First-principles data

Nb2C (P-3m1), dilute Ru solute; r2SCAN; ΔH_sol(Ru on Nb site): 1.00 eV; solution energy of Ru on the Nb site at saturation: 1.37 eV; relaxation volume of Ru on the Nb site: -4.3 Å3; Eb(Ru_Nb–vacancy): 0.71 eV